Computed values

crystal; space group; system; method; result
MgMo2O4; Fd-3m; bands: r2scan; constrained RPA (on r2SCAN's bands without spin); "repulsion U in the frontier d bands by constrained RPA 3.7 eV; Hund's coupling J in the frontier d bands by constrained RPA 0.36 eV; ratio U/W of the frontier d bands by constrained RPA 1.16; ratio of the cost of moving an electron between two ions to its orbitals' spread by hopping 1.40"
O2 Te1 Y2; I4/mmm; -; HSE06 hybrid DFT; formation energy -3.1 eV/atom
Ge1 O8 Se2; C2/c; -; r2SCAN+rVV10; formation energy -0.8 eV/atom
ordered MgSe0.8S0.2; Immm; -; r2SCAN's bands fitted to HSE06's (with spin-orbit coupling); band gap of the bands used, in HSE06 with spin-orbit coupling 2.64 eV